Compound  Symmetry  Case  Method  Remark  Result
orthorhombic Ca₂Pd₃AuGa₄  C222, #21  Al incorporated on the Ga sublattice (AlGa) (site 2 of 3), substituted fraction x = 1/12  r2SCAN meta-GGA  -  substitution energy -0.15 eV
trigonal In₂Al₂PAs₃  P3m1, #156  (112̄0) surface, d_slab = 6.2 Å  GGA-PBEsol  -  electron affinity 4.42 eV
tetragonal Mo₄Al₃  I4/mmm, #139  Ga incorporated on the Al sublattice (GaAl) (next to 8 Al and 6 Mo), substituted fraction x = 1/15  PET-OMAD-S (machine-learned potential)  -  substitution energy 0.16 eV
rhombohedral Mg₄Au₂Sn  R3̄m, #166  (101̄1) surface, d_slab = 11.9 Å  MS-PBEl  -  density of states within about 0.2 eV of the Fermi level 0.348 states/eV per atom
monoclinic Hf₂TiGeO₈  P2, #3  neutral missing Hf atom (VHf) (site 2 of 2), 36-atom supercell  GGA-PBEsol  doubtful: two programs disagree under PBEsol  net spin moment of the cell 2 μB
hexagonal Ti₃Ni₃GeSi₂  P6̄2m, #189  (101̄0) surface, d_slab = 21.0 Å  GGA-PBEsol  -  work function 3.68 eV
tetragonal TiBi₂  I4/mcm, #140  (101) surface, d_slab = 6.7 Å  HSE06 hybrid DFT  -  density of states within about 0.2 eV of the Fermi level 0.471 states/eV per atom
zinc blende BN  -  Fe incorporated on the B sublattice (FeB), substituted fraction x = 1/27  r2SCAN meta-GGA  -  substitution energy 7.15 eV
trigonal NaMgCuF₆  P312, #149  -  mBEEF  -  largest spin moment on one atom 1.176 μB
trigonal LaCu₂InO₄  P3̄m1, #164  (112̄0) surface, d_slab = 3.6 Å  r2SCAN+rVV10  -  surface energy 0.69 J/m2
hexagonal YPt₂Al  P6₃/mmc, #194  (101̄0) surface, d_slab = 11.2 Å  GGA-PBEsol  -  computed band gap 0.00 eV
monoclinic Sr₃CaAl₈  Cm, #8  neutral missing Sr atom (VSr) (next to 12 Al, 3 Ca and 1 Sr), 36-atom supercell  DFT-LDA  -  density of states within about 0.4 eV of the Fermi level 0.516 states/eV per atom